{"compound": "As₂Te₃O₁₁", "space_group": "P1̄, #2", "method": "r²SCAN+rVV10", "As 4s electron count per atom (filled states)": 0.5, "DOS-weighted average of E − E_VBM over occupied As 4s states [eV]": -9.13, "As 4p electron count per atom (filled states)": 1.2, "DOS-weighted average of E − E_VBM over occupied As 4p states [eV]": -5.17, "Te 5s electron count per atom (filled states)": 1.5, "DOS-weighted average of E − E_VBM over occupied Te 5s states [eV]": -8.13}